Calculated properties

## wurtzite AlN (P63mc), Os on Al's site, charge 0, spin 1/2, about Cs symmetry, nucleus: Al with 4 N at 1.89 to 1.92 Å, 3.3 Å from the atom with the most spin, mean of 2 alike
PBEsol on HSE06 geometries results
quadrupole coupling eQVzz/h of ²⁷Al: 3.27 MHz
net spin on the atom (in its Voronoi cell): 0.002 electrons

## alpha-Al2O3 (R-3c), rhodium atom occupying an aluminum lattice site, charge -3, spin 1/2, about C1 symmetry, nucleus: Al with 3 O at 1.78 Å, 2.29 Å from the atom with the most spin
r²SCAN on HSE06 geometries results
remark: this charge is never the stable one
quadrupole coupling eQVzz/h of ²⁷Al: 5.29 MHz
net spin on the atom (in its Voronoi cell): -0.031 electrons